Computed values

Q: What does PBEsol ΔSCF on r2SCAN+rVV10 geometries give for a C atom (bonded to O and Mo, and to Ir of the surface; one of 3 alike) of intact adsorbed Mo(CO)6 on bare Ir(111) (coverage 0.98 per nm²) (remark: its lab check passed, but had no case like this; at best metastable, as a reacted form is lower)?
A: The C 1s core-level binding energy relative to EF (calibrated against one experimental peak) is 285.98 eV.

Q: What does r2SCAN + T-matrix and Boltzmann transport give for antimony replacing gallium (SbGa) in GaN (neutral, averaged over directions) (remark: this method missed its lab check)?
A: The defect concentration for a 10% reduction in lattice thermal conductivity at 300 K is 2.8e+18 per cm³ and the defect concentration for a 50% reduction in lattice thermal conductivity at 300 K is 4.5e+19 per cm³.

Q: What does PBEsol ΔSCF on r2SCAN+rVV10 geometries give for an O atom (in CH3O; bonded to C, and to 3 Mo of the surface) of reacted MeOH (split into CH3O (on Mo) and H (on Mo)) on clean Mo(110) (coverage 0.89 per nm²) (remark: other products may be lower)?
A: The O 1s core-level binding energy relative to EF (calibrated against one experimental peak) is 532.42 eV.

Task: estimate the rev-vdW-DF2 result for CoH(PF3)3 adsorbate on CoSi2(111), Si-terminated (remark: this method missed its lab check).
Answer: ΔE_form (ref. Co(s), HF(g), PH3(g), H2(g)) -7.02 eV

Q: What does scalar-relativistic r2SCAN give for a two-atom system of uncharged N and Cd in free space (lowest electronic state found, positive if the Cd end is positive)?
A: The dipole moment at R = 1 Å is -0.67 D, the dipole moment at R = 1.1 Å is 0.12 D, the dipole moment at R = 1.2 Å is 0.95 D, the dipole moment at R = 1.3 Å is 1.77 D, the dipole moment at R = 1.4 Å is 2.50 D and the dipole moment at R = 1.5 Å is 3.11 D.

Task: estimate the HSE06 ΔSCF on r2SCAN geometries result for a metal with a share of the trapped electrons at an O vacancy (charge 0) in amorphous ternary oxide containing gallium and zinc in a mole ratio of 2 to 1 (remark: not checked against measurements; a learned potential made the glass; some sites include a lasting rearrangement of the glass).
Answer: site-averaged Ga 2p CLS (11 Ga sites, site BE minus mean Ga BE in the defect-free film) -0.65 eV, minimum Ga 2p core-level shift (CLS) across 11 Ga sites, referenced to the mean Ga binding energy in the defect-free film -1.46 eV, ΔBE(Ga 2p) relative to the Ga mean in the defect-free film (max of 11 Ga sites) -0.20 eV, Ga 2p binding energy shift scatter (1σ, 11 sites where the selected atom is Ga) 0.45 eV, Ga 2p ⟨ΔEb⟩ over the 8 sites with bonds to 3 O (zero at the mean Ga binding energy of the film without defects) -0.51 eV and Ga 2p ⟨ΔEb⟩ over the 3 sites with bonds to 4 O (zero at the mean Ga binding energy of the film without defects) -1.01 eV

Task: estimate the RPBE//r2SCAN+rVV10 result for the removal of one surface atom as NH3(g) on HF-adsorbed AlN(10-10) (surface density 3.2 HF nm⁻², no preadsorbed species) (0.93 nm² cell) (remark: not checked against measurements; an upper bound).
Answer: lowest removal energy found among the sites, with any ligands supplied by the surface 5.12 eV

Task: estimate the r2SCAN-D4//ωB97X-D3(BJ) result for electron-attachment-induced NH2 loss from gas-phase Sb(NH2)2 giving Sb(NH2)⁻ (remark: not checked against measurements).
Answer: reaction threshold energy from thermochemistry at 0 K 1.58 eV

Task: estimate the r2SCAN+rVV10 result for the reaction P-O + HF → P-F + H-O of one molecule with one P-O bond in borophosphosilicate glass (BPSG) with 3 B and 2 P atoms per 14 Si atoms (Si28B6P4O75 cell) (at one 1.56 Å bond picked as typical, with the attacked P bonded to 4 O, and the leaving O to 1 P and 1 Si at an angle of 151° to the bond, with the molecule beside it, before it reacts) (remark: the glass is a bond-switching model).
Answer: Bader atomic charge Q of the attacked phosphorus centre 3.78 e, net Bader charge on the departing O -1.60 e, partial charge (Bader) on the molecule's F -0.80 e and net Bader charge on the transferring H 0.76 e

Q: What does optB88-vdW//r2SCAN+rVV10 give for the reaction N-H* + SiH2(NEt2)2 → N-SiH(NEt2)2* + H2 (SiH2(NEt2)2 = bis(diethylamino)silane) on a-Si3N4 surface bearing 4.3 NH2 groups and 4.3 NH groups per nm² (2.33 nm² cell) (remark: not checked against measurements; its edge-sharing tetrahedra may be unusually reactive; one patch of a glass that a learned potential made; the slab has a lower form)?
A: The ΔEr for forming the adsorbed products from the non-interacting reactants is -1.11 eV, the energy of the separated products relative to the separated reactants is -0.99 eV, the overall energy change from isolated reactants to isolated products (with annealing of the surface) is -1.53 eV and the energy required to desorb the gaseous product is 0.12 eV.

Q: What does ωB97M-V//ωB97X-D3(BJ) give for the gas-phase dissociation SbCl3(PH3)⁺ (in loosely held pieces) → SbCl2(PH3) + Cl⁺ (remark: not checked against measurements; DFT may falsely share the charge between the ion's pieces)?
A: The dissociation energy at 0 K is 7.34 eV.

Task: estimate the r2SCAN+rVV10 result for wurtzite ZnO alloyed with Na and Y at 8.33% and 8.33% of the cation sites, respectively (stress-free, one quasi-random Zn40Na4Y4O48 cell, single domain) (remark: this method missed its lab check).
Answer: piezoelectric tensor component d33 25.3 pm/V, piezoelectric tensor component d31 -11.7 pm/V, piezoelectric tensor component d15 -17.6 pm/V and d33,f (clamped film, along c) 10.13 pm/V

Q: What does r2SCAN-D4//ωB97X-D3(BJ) give for electron-impact ion-pair formation from gas-phase ZrF2Cl2 giving ZrF2Cl⁺ and Cl⁻ (remark: not checked against measurements)?
A: The reaction threshold energy from thermochemistry at 0 K is 9.33 eV.

Task: estimate the optB88-vdW//r2SCAN+rVV10 result for the reaction O-H* + AlHMe2 → O-AlMe2* + H2 (AlHMe2 = hydridodimethylaluminium) on methylated a-SiO2 (SiOCH model) with 2.8 Si-CH3 and 1.4 OH per nm² (1.45 nm² cell) (remark: not checked against measurements; one patch of a glass that a learned potential made; the slab may have a lower form).
Answer: ΔEr for forming the adsorbed products from the non-interacting reactants -2.09 eV, energy of the separated products relative to the separated reactants -2.01 eV and energy required to desorb the gaseous product 0.07 eV

Q: What does HSE06 on r2SCAN geometries give for the 60° perfect dislocation in AlSb [F-43m] (Burgers vector 1/2⟨110⟩, line along ⟨110⟩, glide plane (111), core structure: glide set, with a 5/7 ring and a single period, dipole array with cores 21 Å apart) (remark: not checked against measurements)?
A: The dislocation line energy (core + elastic), average of the Al and Sb cores is 0.819 eV/Å.

Task: estimate the HSE06 on r2SCAN+rVV10 geometries result for a 5-layer stack of BN in Ab Ca Ac Ba Ab stacking (sites lettered from the bottom, anions in capitals) (remark: not checked against measurements).
Answer: valence band edge vs. the vacuum level above the top surface (at 0.95 of the way along Γ→K) -6.625 eV, VBM weight on layer 1 from the bottom 0.00 %, VBM weight on layer 2 from the bottom 0.00 %, VBM weight on layer 3 from the bottom 1 %, VBM weight on layer 4 from the bottom 38 % and VBM weight on layer 5 from the bottom 61 %